| crystal | space group | case | functional | remark | result |
|---|---|---|---|---|---|
| LaNiAl2 | Cmcm | - | r²SCAN | - | calculated energy band gap 0.0 eV |
| NiAs-type NbS | P63/mmc | -2% uniaxial strain along [1-100] | HISS | - | calculated energy band gap 0.0 eV |
| ScZnGaSi | Pmmm, #47 | - | PBEsol | - | bulk resistivity at room temperature 13 μΩ-cm |
| Ti₂Se | P6₃/mmc, #194 | - | r²SCAN | - | formation energy -0.8 eV/atom |
| NaAg2InCl6 | R3 | - | r2SCAN+D3(BJ) | - | min. optical phonon freq. at Γ (imag. as negative) 39.44 cm-1; ε_∞ (isotropic average) 3.396; static refractive index n(0) averaged over directions 1.843 |
| Mg₃HfZr₂N₆ | C2/m, #12 | - | PBEsol | - | S-wave velocity of the polycrystalline material 4.577 km s⁻¹; θ_D^el 672.5 K |
| InAl3P3Sb | P3m1 | - | HSE06 | - | calculated smallest valence-to-conduction band gap at the same k-point 1.049 eV; hole conductivity effective mass (directional harmonic mean) 0.280 m_e; Hill shear modulus 39.93 GPa; Young's modulus (Voigt–Reuss–Hill average) 101.5 GPa; C11 130.5 GPa; C12 48.63 GPa |
| Gd₃ScO | Pm3̄m, #221 | pressure: 6 GPa | HISS | not the ground state | calculated energy band gap 0.0 eV |
| In₃NPAs | P3m1, #156 | pressure: 1 GPa | rev-vdW-DF2 | - | calculated energy band gap 0.0 eV |
| AlTe | R3̄m, #166 | - | PET-OMAD-S+D3(BJ) (machine-learned potential) | without LO-TO splitting | ω_max(Γ) 434 cm-1 |
| Zn₂HgSe₂Te | Cm, #8 | - | SOGGA | - | min. optical phonon freq. at Γ (imag. as negative) 18.91 cm-1 |
| Ga₂Se₂Te | I4₁md, #109 | - | r²SCAN | - | calculated energy band gap 2.1 eV |
| HfSi2GeO8 | Immm | - | r²SCAN | - | crystal density 6.422 g/cm^3; mean nearest-neighbor separation 1.824 Å; unit-cell parameter a 5.758 Å; b-axis lattice constant 6.151 Å; lattice constant c 6.356 Å; mean distance d_avg of the 6 nearest atoms from the Si site 1.819 Å |
| Ti₃Si | Pm3̄m, #221 | - | MS-B86bl | - | formation energy -0.4 eV/atom |
| Cu₂SnTe₃ | Imm2, #44 | - | HSE06 | - | cell volume per atom 29 Å³ per atom |
| NbRu₇ | P6̄m2, #187 | - | r²SCAN | - | D(E) averaged from about 0.2 eV below to about 0.2 eV above E_F 0.842 states/eV per atom |
| MgTi2Rh3 | P4/mmm | - | r²SCAN | - | cell volume per atom 15 Å³ per atom |
| ordered Sb₀.₅As₀.₅Bi₃ | R3m, #160 | - | r2SCAN+D4 | - | cell volume per atom 34 Å³ per atom |
| L12 Pt₃Pb | Pm3̄m, #221 | - | LDA | - | min. optical phonon freq. at Γ (imag. as negative) 85.88 cm-1 |
| AgNi2In | P63/mmc | - | OFR2 | - | cell volume per atom 15 Å³ per atom |
| SrCa2F6 | P-31m | - | HSE06 | - | unit-cell parameter a 5.951 Å; lattice constant c 5.012 Å; crystal density 3.044 g/cm^3; mean nearest-neighbor separation 2.284 Å; shortest F–X distance (X in the first shell) 2.262 Å; distance from fluorine to the furthest atom in its first coordination sphere 2.457 Å |
| KSnFI₂ | P2₁/m, #11 | +1.5% equibiaxial strain in (001) | r2SCAN+D3(BJ) | - | strain energy 1.264 meV per atom; average in-plane stress (tensile positive) 0.412 GPa |
| VPd₂Zn | P4/mmm, #123 | - | HSE06 | - | min. optical phonon freq. at Γ (imag. as negative) 103.3 cm-1 |
| Ba2CaTe3 | P-3m1 | - | HSE06 | - | calculated energy band gap 2.2 eV |
| PtSe₆Br₂ | P1̄, #2 | - | rVV10 | - | hole conductivity effective mass (directional harmonic mean) 0.758 m_e; Hill shear modulus 10.38 GPa; Young's modulus (Voigt–Reuss–Hill average) 27.07 GPa; polycrystalline Poisson's ratio ν (Hill average) 0.304 |
| WNb4 | C2/m | - | vdW-DF2 | - | D(E) averaged from about 0.2 eV below to about 0.2 eV above E_F 1.327 states/eV per atom |
| LiLuS₂ | I4₁/amd, #141 | - | SCAN+rVV10 | - | formation energy -2.1 eV/atom |
| TiPtZn | P4/nmm, #129 | - | PET-MAD-S 1.6 (machine-learned potential) | - | compression modulus 126 GPa |
| NiCoS₂ | P4̄m2, #115 | - | SOGGA | not the ground state | D(E) averaged from about 0.2 eV below to about 0.2 eV above E_F 1.123 states/eV per atom; average Fermi velocity 2.647 10⁵ m/s; electron spin polarization in an energy window around E_F 1.17 %; largest local spin magnetic moment μ_spin 0.830 Bohr magnetons |
| Ti2MoPt | Fm-3m | - | LAK | - | D(E) averaged from about 0.2 eV below to about 0.2 eV above E_F 0.309 states/eV per atom; average Fermi velocity 3.296 10⁵ m/s |
| CdIn₄P₄Se | R3m, #160 | [11̄00], [112̄0] shear strain component = +2.4% | PBE0+SOC | - | calculated smallest valence-to-conduction band gap at the same k-point 1.765 eV; strain energy 1.667 meV per atom; shear stress τ 0.849 GPa |
| CsScW2O8 | P-3m1 | - | HSE06 | - | calculated smallest valence-to-conduction band gap at the same k-point 5.832 eV |